Calculated properties

LDA run on O1 Se4 Te1 in C2 (remark: doubtful: the cell and its end members may not have kept one structure) finished: E_mix (ref. Se2Te and Se2O, both C2) = 68.92 meV atom⁻¹